Calculated properties

Within LDA, GaScMgO₄ (No. 160) (+1.6% equibiaxial strain in (0001)) is found to have a calculated energy gap of 3.0 eV.
ordered SnS₁.₂₅Se₀.₇₅ (No. 160) (+1.6% biaxial strain in (0001), no Poisson relaxation) was studied in LDA (remark: doubtful), where its reciprocal of the direction-averaged inverse hole effective mass equals 0.901 m₀.